Fd-3m ScNi2(100) on P21/c ZrO2(11-1) by r2SCAN+rVV10 (remark: this method failed a lab check: work of separation) -> work of separation per unit area 1.78 J/m2
Pb(001)/Nb-terminated 211 MAX-structured Nb$_{2}$AlC(0001) interface by r2SCAN+rVV10 -> interface separation energy 2.57 J/m2, interfacial work of adhesion (bounded above by 2γ of the metal) 0.93 J/m2, Young's contact angle 0 °, interface spacing 2.43 Å